{"formula": "Mn2Ir5SiB2", "sg": "P4/mbm, No. 127", "xc": "DFT-r2SCAN", "DOS at EF with SOC [per eV per atom]": 0.15, "SOC-corrected cohesive energy [eV per atom]": 6.07}
{"formula": "NiRhPt", "sg": "Cm, No. 8", "xc": "DFT-r2SCAN", "DOS at EF with SOC [per eV per atom]": 1.14, "SOC-corrected cohesive energy [eV per atom]": 5.04}
{"formula": "Li4Gd3Pb4", "sg": "Immm, No. 71", "xc": "DFT-r2SCAN", "DOS at EF with SOC [per eV per atom]": 0.24}
{"formula": "Ta2Co3Ru3", "sg": "Pmmm, No. 47", "xc": "DFT-r2SCAN", "DOS at EF with SOC [per eV per atom]": 0.83, "SOC-corrected cohesive energy [eV per atom]": 6.06}
{"formula": "Rb3NpSn2Te6", "sg": "C2/m, No. 12", "xc": "r2SCAN+rVV10", "DOS at EF with SOC [per eV per atom]": 0.34}
{"formula": "ThCo2Si2", "sg": "I4/mmm, No. 139", "xc": "DFT-r2SCAN", "DOS at EF with SOC [per eV per atom]": 0.53}
{"formula": "Ba6Rh2PdAu", "sg": "R3, No. 146", "xc": "DFT-r2SCAN", "DOS at EF with SOC [per eV per atom]": 0.67}
{"formula": "CuAs2Te", "sg": "C2/m, No. 12", "xc": "DFT-r2SCAN", "DOS at EF with SOC [per eV per atom]": 0.36}
{"formula": "K3As2Te4", "sg": "C2/c, No. 15", "xc": "r2SCAN+rVV10", "DOS at EF with SOC [per eV per atom]": 0.35}
{"formula": "Hf6PtAs2", "sg": "P-62m", "xc": "DFT-r2SCAN", "DOS at EF with SOC [per eV per atom]": 0.53}
{"formula": "La2RhPt", "sg": "P2_1/m, No. 11", "xc": "DFT-r2SCAN", "DOS at EF with SOC [per eV per atom]": 0.56, "SOC-corrected cohesive energy [eV per atom]": 5.54}
{"formula": "TaPt3Al2", "sg": "P4/mmm, No. 123", "xc": "DFT-r2SCAN", "DOS at EF with SOC [per eV per atom]": 0.52, "SOC-corrected cohesive energy [eV per atom]": 5.88}
{"formula": "CoPt3Bi8", "sg": "P2/m, No. 10", "xc": "r2SCAN+rVV10", "DOS at EF with SOC [per eV per atom]": 0.33}
{"formula": "FeIr4ZnGa2", "sg": "P4/mmm, No. 123", "xc": "DFT-r2SCAN", "DOS at EF with SOC [per eV per atom]": 0.18}
{"formula": "Co2Sn3", "sg": "P6_3/mmc, No. 194", "xc": "DFT-r2SCAN", "DOS at EF with SOC [per eV per atom]": 0.34}
{"formula": "PtAgZn4", "sg": "C2/m, No. 12", "xc": "DFT-r2SCAN", "DOS at EF with SOC [per eV per atom]": 0.25}
{"formula": "AuBiAs", "sg": "P3m1", "xc": "DFT-r2SCAN", "DOS at EF with SOC [per eV per atom]": 0.47}
{"formula": "In3Ga7Sn2", "sg": "P2/m", "xc": "DFT-r2SCAN", "DOS at EF with SOC [per eV per atom]": 0.42}
{"formula": "ordered YTe0.25S0.75", "sg": "P6_3/mmc, No. 194", "xc": "DFT-r2SCAN", "DOS at EF with SOC [per eV per atom]": 0.33}
{"formula": "NiRhBi2", "sg": "P-3m1, No. 164", "xc": "DFT-r2SCAN", "DOS at EF with SOC [per eV per atom]": 0.60}
{"formula": "Hf3Ni7", "sg": "P-1", "xc": "DFT-r2SCAN", "DOS at EF with SOC [per eV per atom]": 0.60, "SOC-corrected cohesive energy [eV per atom]": 5.47}
{"formula": "TaRh", "sg": "P4/mmm", "xc": "DFT-r2SCAN", "DOS at EF with SOC [per eV per atom]": 0.71, "SOC-corrected cohesive energy [eV per atom]": 6.89}
{"formula": "V2RuPt", "sg": "C2/m", "xc": "DFT-r2SCAN", "DOS at EF with SOC [per eV per atom]": 0.39, "SOC-corrected cohesive energy [eV per atom]": 5.59}
{"formula": "Hf6AlBi2", "sg": "P-62m, No. 189", "xc": "DFT-r2SCAN", "DOS at EF with SOC [per eV per atom]": 0.18}